Bi_Pb at the 180° (100) domain wall in tetragonal PbTiO3 (SrTiO3-clamped a and b axes, net charge +1 on the defect, crystal coordinates (0, 0, 0) in the non-polar parent cell, defect density on the wall 1 per 65 Å², wall moving as a whole flat front) was studied in r2SCAN+rVV10 (remark: not checked against measurements), where its barrier to domain-wall motion in the defect-free reference, same wall area equals 0.317 eV.
Within r2SCAN+rVV10, substitutional Sr on the Al site at the 180° domain wall lying in the (11-20) plane of wurtzite AlN (armchair IDB, q = -1, 1 defect per 107 Å² of wall, rigid planar wall motion) (remark: not checked against measurements) is found to have a barrier to domain-wall motion in the defect-free reference, same wall area of 2.042 eV.